DFT results

adsorbate-free β-Si3N4(10-10), etch step *NH + HBr(g) → Br (on 1 Si) + *NH-H (HBr splitting its H-Br bond; once the site has reacted with 1 HBr), 1.32 nm² cell | r2SCAN+rVV10 (remark: charges from the smooth valence density) | transition-state Bader charge q of the reacting silicon atom 3.09 e | transition-state Bader charge q of the reacting nitrogen atom -2.17 e | transition-state Bader charge q of the reacting bromine atom -0.22 e | transition-state Bader charge q of the reacting hydrogen atom 0.27 e
methylated amorphous SiO2 (a model of SiOCH), with 2.8 Si-CH3 and 1.4 OH per nm², reaction PhSH → SPh* + H* (by S-H scission, opening one of the surface's Si-O bonds; PhSH = benzenethiol), 1.45 nm² cell | r2SCAN+rVV10 (remark: one patch of a glass that a learned potential made; the saddle may be that of another motion; the slab may have a lower form) | transition-state Bader charge of the reacting Si atom 3.24 e | transition-state Bader charge of the reacting O atom -1.53 e | transition-state Bader charge of the reacting S atom -0.59 e | transition-state Bader charge of the reacting H atom 0.65 e
amorphous Al2O3 with 7.2 OH per nm², reaction O-[C5H15N2Si]* + MoO2Cl2 → O-MoOCl2(O[C5H15N2Si])* at a full inhibitor layer of tris(dimethylamino)(methyl)silane (bound by SiMe(NMe2)3 + H* → SiC5H15N2* + C2H7N; 1.8 per nm²), 1.11 nm² cell | r2SCAN+rVV10 (remark: one patch of a glass that a learned potential made; other bonds change too; the slab has a lower form) | transition-state Bader charge of the reacting Si atom 3.14 e | transition-state Bader charge of the reacting Mo atom 2.54 e
clean TiN (100) facet, reaction SiMe2(NMe2)2 → SiMe2(NMe2)* + NMe2* (SiMe2(NMe2)2 = bis(dimethylamino)dimethylsilane), 1.16 nm² cell | r2SCAN+rVV10 | transition-state Bader charge of the reacting Si atom 2.95 e | transition-state Bader charge of the reacting N atom -1.23 e